[PBEsol on HSE06 geometries] wurtzite AlN (P63mc), K on Al's site, charge +1, spin 3/2, about C3v symmetry, nucleus: N with 4 Al at 1.90 to 1.97 Å and 1 K at 2.92 Å, 3.19 Å from the atom with the most spin (remark: a state with opposed spins is lower; the ground state is unsure): isotropic ¹⁴N hyperfine coupling a = 0.16 MHz, axial ¹⁴N hyperfine coupling b (A∥ = a + 2b) = -0.02 MHz, quadrupole coupling eQVzz/h of ¹⁴N = 0.12 MHz, net spin on the atom (in its Voronoi cell) = 0.025 electrons